DFT results

With r2SCAN+rVV10, we obtain for wurtzite BAs a total magnetic moment per atom of 0.0 Bohr magnetons per atom.
With r2SCAN, we obtain for GaBeBO4 (I212121) a total magnetic moment per atom of 0.0 Bohr magnetons per atom.
Calculations on AuLiGe2Cl6 (R-3) with DD-r2SCANH with spin-orbit coupling yield a computed band-gap energy of 5.9 eV.
With r2SCAN, we obtain for the (100) surface plane of Ir4Si5 (iridium silicide) (P21/m) an electron work function of 4.7 eV.
Calculations on Lu2PSe (R-3m) with r2SCAN+rVV10 yield a total magnetic moment per atom of 0.0 Bohr magnetons per atom.
With r2SCAN+rVV10, we obtain for rock-salt HgTe (Fm-3m) a total magnetic moment per atom of 0.0 Bohr magnetons per atom.
Calculations on AgSe (R-3m) with r2SCAN+D4 yield a D_calc of 6.26 g/cm³, an energy above the convex hull of competing phases of 124 meV atom⁻¹ and a Fermi-level density of states of 0.35 per eV per atom.
With r2SCAN, static, by perturbation theory, we obtain for SrNb2V2O11 (strontium niobium vanadium oxide) (Cc) a powder average of the second-order non-linear coefficient d at zero frequency of 1.45 pm/V and a largest static nonlinear optical coefficient d for parallel polarisations of 2.24 pm/V.
Calculations on InGa2P3 (Imm2) (temperature: 300) with HSE06 yield a lattice contribution to the thermal conductivity at 300 K, maximum over all directions (Boltzmann transport, HSE06) of 59.01 W/m·K, a mean phonon thermal conductivity κ_ph at 300 K for isotopically pure material (Boltzmann transport, HSE06) of 55.58 W/m·K, a HSE06-BTE ratio of four-phonon to total scattering for heat-conducting modes at T = 300 K of 17.4 %, a phonon mean free path at which the normalized cumulative κ_L reaches 0.5 (BTE with HSE06, T = 300 K) of 563.3 nm, a κ_lat (a axis, 300 K, HSE06 BTE) of 59.01 W/m·K and a κ_L along b at 300 K (BTE, HSE06) of 49.55 W/m·K.
Calculations on MoCrSiO6 (P42nm) (temperature: 300) with Boltzmann equation in r2SCAN+U (remark: without scattering by spins) yield a r2SCAN+U direction-averaged lattice thermal conductivity κ_L at 300 K of 30.3 W/m·K, a lattice thermal conductivity along the least conductive direction at 300 K (BTE, r2SCAN+U) of 30.19 W/m·K and a κ_L,max/κ_L,min at 300 K from the r²SCAN+U phonon BTE of 1.02.
Calculations on Cu2ZnSiTe4 (I-4) with r2SCAN yield a shear modulus μ of 28 GPa and a Young's modulus E of 73 GPa.
Calculations on Sn5Te4Se (I4/m) with r2SCAN+rVV10 yield a shear modulus μ of 31 GPa and a Young's modulus E of 77 GPa.
With r2SCAN, from the Fermi surface, we obtain for CrB-type ScSi (Cmcm) an average plasma frequency of 4.05 eV.
Calculations on wurtzite CoO (P63mc) with HSE06 yield a computed band-gap energy of 2.2 eV.
Calculations on GaAlN2 (gallium aluminum nitride) (I-42d) with HSE06 yield a computed minimum direct band gap of 4.27 eV.
Calculations on the V-Mo compound VMo2 (P-3m1) with PBEsol yield a phonon-limited resistivity along the most conductive direction at 300 K of 4.16 μΩ-cm, a ratio of the largest to the smallest principal resistivity of 1.28, a phonon-limited electrical resistivity at 77 K from the Ziman formula of 0.44 μΩ-cm, a phonon-limited temperature coefficient of resistivity α (300 K) of 0.396 % per K, a Drude relaxation time at 300 K of 19.1 fs and an unscreened plasma energy ħω_p calculated with the PBEsol functional of 7.26 eV.